| compound | space group | case | theory | remark | result |
|---|---|---|---|---|---|
| AlZn₂Mg₂ | - | (100)-cut slab, ≈13-Å-thick layer with the outermost Mg substituted by Ca, indices in the ordered crystal's lattice basis | HSE | - | electronic density of states near the Fermi level (within about 0.2 eV) 0.352 states/eV per atom |
| Bi₂Sn₂Cs₂I₃Br₉ | P1 | - | HSE | - | calculated energy band gap 3.08 eV |
| Ta5W4Al | P4/mmm | (110) surface, 9.2 Å film | HSE | doubtful: it includes the strain energy of another functional's geometry | surface energy γ 2.94 J/m^2 |
| Al₃Cu₂PtZr₃ | P31m | neutral zirconium-site vacancy (V_{Zr}), 27-atom cell, μ_i = μ_i(pure element) | MS-PBEl | doubtful: it includes the strain energy of another functional's geometry | E_form 3.92 eV |
| Sr2Cu4GeAs3 | P-4m2 | neutral Sr vacancy, 30-atom cell | r²SCAN+SOC | - | electronic density of states near the Fermi level (within about 0.4 eV) 0.355 states/eV per atom |
| Ag₄GeSb₃Te₈ | R3̄m | neutral silver-site vacancy (V_{Ag}) (site 2 of 2), 32-atom cell, μ_i = μ_i(pure element) | GGA-PBEsol | - | E_form 0.06 eV |
| CuCoLa₂O₆ | R3̄ | neutral oxygen interstitial (Oᵢ), 40-atom cell, μ_i = μ_i(pure element) | GGA-PBEsol | - | E_form 1.70 eV |
| Ti₂ZrN₃ | I4/mmm | neutral zirconium-site vacancy (V_{Zr}), 30-site supercell | r²SCAN | - | electronic density of states near the Fermi level (within about 0.4 eV) 0.331 states/eV per atom |
| Sb₄SeTe₅ (1 0 0) surface | Imm2 | 8.7 Å thin film | GGA-PBEsol | - | calculated energy band gap 0.00 eV |
| Ca6Mg2N | Fm-3m | (111) surface, 17.7 Å film | HSE | - | electronic density of states near the Fermi level (within about 0.2 eV) 0.641 states/eV per atom |
| tungsten trioxide | P6₃cm | oxygen-site nitrogen (N_{O}) (next to 1 W), on 1 of 18 sublattice sites | MS-PBEl | - | total magnetization of the cell 1 μ_B; largest local spin magnetic moment μ_spin 0.515 μ_B |
| GaCuZr (1 1 0) surface | F4̄3m | 6.3 Å thin film | HSE | - | calculated energy band gap 0.00 eV |
| CuMoO4-III | P-1 | V substituting for Cu, 1 in 4 | HSE | not the ground state | total magnetization of the cell 2 μ_B; largest local spin magnetic moment μ_spin 0.771 μ_B |
| AlSiP₃ (1 0 0) surface | Pnma | 5.9 Å thin film | MACE-MPA-0 (machine-learned potential) | doubtful: the cells may differ in a second way, such as a distortion that only some of them made, so their differences needn't come from the stated change | surface energy γ 0.36 J/m^2 |
| Rh₇Cr | Fm3̄m | neutral rhodium antisite on the chromium site (Rh_{Cr}), 32-site supercell | PBEsol+DMFT | doubtful: differences from other cells or methods may come from unequal k-meshes, smearings or other settings | long-time d-shell moment in the paramagnet (maximum over sites) 1.699 μ_B; maximum equal-time d-shell moment 2.669 μ_B |
| SnW₂TaS₈ | Cm | isolated sheet, 1L nanosheet | r²SCAN+SOC | - | E_vac − E_F 5.94 eV |
| In₃PdSc₄ | P4/mmm | - | HSE | - | bulk elastic modulus 78 GPa |
| In₂Ni₆C | Fm3̄m | neutral carbon interstitial (Cᵢ), 36-site supercell | GGA-PBEsol | - | electronic density of states near the Fermi level (within about 0.4 eV) 0.576 states/eV per atom |
| Cr₈Mn₃Si₅ | Pm3̄m | - | GGA-PBEsol | doubtful | density ρ 6.531 g/cm^3; average nearest-neighbor distance ⟨d_NN⟩ 2.453 Å; unit-cell parameter a 5.681 Å; average distance from Cr to its 14 nearest neighbors 2.623 Å |
| HfZr3S8 | P2/m | sheet, 2 layers | HSE06+D3(BJ) | - | CBM depth below vacuum 5.11 eV |
| ZnTi₄N₂ | Cmcm | neutral zinc-site vacancy (V_{Zn}), 42-site supercell | r²SCAN | - | electronic density of states near the Fermi level (within about 0.4 eV) 0.460 states/eV per atom |
| Sn₂PdLa (0 0 1) surface | Cmcm | 9.3 Å thin film | r²SCAN+SOC | doubtful: it includes the strain energy of another functional's geometry | surface energy γ 0.83 J/m^2 |
| NiZr₃ | Cmcm | - | r²SCAN | - | unit-cell parameter a 3.237 Å; lattice constant b 10.73 Å; c-axis length 9.175 Å |
| Sc2Rh5P2 | P4/mmm | neutral Sc interstitial, 36-atom cell | GGA-PBEsol | - | electronic density of states near the Fermi level (within about 0.4 eV) 0.494 states/eV per atom |
| Ni₅Pd₇Co₂ | P3m1 | nickel-site gold (Au_{Ni}) (site 5 of 5), with 20% gold | optPBE-vdW | - | electronic density of states near the Fermi level (within about 0.4 eV) 1.430 states/eV per atom; DOS spin polarization near E_F -58.46 %; total magnetization of the cell 8.439 μ_B; largest local spin magnetic moment μ_spin 1.985 μ_B |
| Ag₈Pt (0 0 1) surface | I4/mmm | 4.0 Å thin film | GGA-PBEsol | doubtful | E_vac − E_F 4.75 eV |
| Sn₂InY₂ (1 0 0) surface | P4/mbm | 11.6 Å thin film | GGA-PBEsol | doubtful | electronic density of states near the Fermi level (within about 0.2 eV) 0.491 states/eV per atom |
| Rh3CuZn2 | - | (010) film, about 13 Å thick ({110} on the underlying cubic axes), with Ni for the outermost Cu | HSE | - | calculated energy band gap 0.00 eV |
| SnIn₄Mg₇ | P3̄m1 | neutral indium-site vacancy (V_{In}) (site 1 of 2), 48-site supercell | mBEEF | - | electronic density of states near the Fermi level (within about 0.4 eV) 0.355 states/eV per atom |
| TiFe2Al | P4/mmm | Cd substituting for Al, 25% Cd | AM05 | doubtful: the average over energy may be far from the value at the Fermi level itself, and can even change the other way | DOS spin polarization near E_F -49.14 % |
| GaIn₅Sb₆ (1 0 0) surface | C2 | 13.7 Å thin film | HISS+SOC | - | calculated energy band gap 1.03 eV |
| Sr4Ca3Au2 | C2/m | (010) surface, 8.3 Å film | HSE | doubtful: it includes the strain energy of another functional's geometry | surface energy γ 0.44 J/m^2 |